Simulation summary

| Crystal | Symmetry | Case | Functional | Remark | Result |
|---|---|---|---|---|---|
| monoclinic Al3In3N5P | Cm, monoclinic | neutral N vacancy defect (Vac_N) (site 1 of 5), 36-atom supercell | HSE06 | - | computed gap between filled and empty levels 0.000 eV |
| monoclinic Nb6Ti2Zr | C2/m, monoclinic | - | r²SCAN | - | shortest distance between two atoms 2.763 Å |
| tetragonal KRb2TeH | P4/mmm, tetragonal | Bi incorporated on the Te sublattice (Bi_Te), substituted fraction x = 1/8 | HSE06 | - | computed widest gap near the Fermi level 1.541 eV; computed gap between filled and empty levels 0.983 eV; net spin moment of the cell 1 μB |
| BiO2 | P-1 | Ru substituting for Bi (6-fold site), 1 in 12 | HSE06 | - | substitution energy -0.38 eV |
| tetragonal Cu2SrAs2 | P4/nmm, tetragonal | (100) slab, 8.5 Å thick film | r²SCAN | - | mean distance to the nearest neighbour 2.574 Å; distance between the film's outermost nuclei 6.986 Å; shortest distance between two atoms 2.378 Å |
| Mg3La4Co2 | P2/m | - | HSE06 | doubtful: it includes the strain energy of another functional's geometry | formation energy 0.02 eV per atom |
| tetragonal GaPd14Mn | P4/mmm, tetragonal | neutral Mn antisite on the Pd site (Mn_Pd) (site 3 of 5), 32-atom supercell | r²SCAN | - | mean outward shift of the defect site's first shell of neighbours -0.017 Å; largest shift of a host atom 0.030 Å |
| tetragonal Al10CuCoW4 | P4/mmm, tetragonal | - | HISS | - | density of states within about 0.4 eV of the Fermi level 0.084 states/eV per atom; spin polarisation near the Fermi level -7.26 %; largest spin moment on one atom 1.996 μB |
| ZrNiAuAl | P-3m1 | - | HSE06 | doubtful: it includes the strain energy of another functional's geometry | formation energy -0.65 eV per atom |
| orthorhombic MgCN2 | Pnma, orthorhombic | (010) slab, 8.1 Å thick film | HISS | - | electron affinity 1.36 eV |
| monoclinic Ga3Y7N2 | P2/m, monoclinic | Hg incorporated on the Ga sublattice (Hg_Ga) (12-fold site), substituted fraction x = 1/6 | r²SCAN | - | lattice constant a 4.775 Å; lattice constant b 4.634 Å; lattice constant c 12.18 Å; mean distance from the doped site to its 12 nearest neighbours 3.357 Å; change in volume per atom 0.659 % |
| tetragonal GaRh2V | P4/mmm, tetragonal | (110) slab, 5.9 Å thick film | r²SCAN+SOC | - | computed band gap 0.00 eV |
| trigonal BeNa2GeAs2 | P3m1, trigonal | neutral Ge self-interstitial (Ge_i), 54-atom supercell, referenced to the pure elements | r²SCAN+rVV10 | doubtful: it includes the strain energy of another functional's geometry | formation energy 2.67 eV |
| monoclinic ordered Cd0.4Zn0.6S | C2, monoclinic | In incorporated on the Zn sublattice (In_Zn) (site 2 of 2), substituted fraction x = 1/9 | r²SCAN | - | lattice constant a 12.60 Å; lattice constant b 5.639 Å; lattice constant c 8.890 Å; mean distance from the doped site to its 4 nearest neighbours 2.579 Å; change in volume per atom 3.098 % |
| monoclinic MnCa2SbO6 | P21/m, monoclinic | Cd incorporated on the Mn sublattice (Cd_Mn), substituted fraction x = 1/4 | r²SCAN | not the ground state | substitution energy 2.81 eV |
| LaAgZn2 | Pnma | (001) surface, 5.1 Å film | HSE06 | - | work function 2.86 eV |
| β-WB | - | P incorporated on the B sublattice (P_B), x_P = 25% | TASK | - | density of states within about 0.4 eV of the Fermi level 0.375 states/eV per atom |
| tetragonal Ag2Au2ZrScMg2 | P-4m2, tetragonal | Hf incorporated on the Zr sublattice (Hf_Zr), substituted fraction x = 1/4 | r²SCAN | - | density of states within about 0.4 eV of the Fermi level 0.512 states/eV per atom |
| β-CuPd | - | Al incorporated on the Cu sublattice (Al_Cu), substituted fraction x = 1/16 | LDA | - | density of states within about 0.4 eV of the Fermi level 0.721 states/eV per atom |
| β-MoB2 | R-3m | Pt substituting for Mo, 1 in 8 | r²SCAN | - | density of states within about 0.4 eV of the Fermi level 0.354 states/eV per atom |
| tetragonal Co4YBaP4 | P4/mmm, tetragonal | (101) slab, 3.5 Å thick film | HSE06 | doubtful | magnetic moment 0.50 μB per atom |
| NbV4Mn5 | P4/mmm | - | HSE06 | - | computed band gap 0.00 eV |
| monoclinic Bi2SbAs5Te6 | Pm, monoclinic | - | SCAN+rVV10 | doubtful: it relaxed to a cell whose proportions differ from the given one's by over 8% | volume 28.0 Å³ per atom |
| monoclinic Ni3Te2Se4 | C2/m, monoclinic | (110) slab, 3.6 Å thick film | r²SCAN | - | work function 4.85 eV |